First-principles data

Within HSE, aluminum vacancy near the Al2O3/Al0.25Ga0.75N(0001) interface (3.4 Å into the Al0.25Ga0.75N from interface 1, the Ga face, (0001), of Al0.25Ga0.75N against Al2O3, at a site bonded to 4 N) (remark: one site in one model; this method missed its lab check) is found to have an isotropic N-14 hyperfine coupling of the atom with the most spin (charge state -1) of 18.7 MHz.

Within HSE, near-interface Ga dangling bond (N3 backbonds) + OH, Si3N4 on polar Al0.25Ga0.75N (0.6 Å into the Al0.25Ga0.75N from interface 1, the metal face, (0001), of Al0.25Ga0.75N against Si3N4) (remark: one site in one model; the passivant also bonds to other atoms; its depth differs with its charge; this method missed its lab check) is found to have an isotropic N-14 hyperfine coupling of the atom with the most spin (charge state +1) of 23.2 MHz.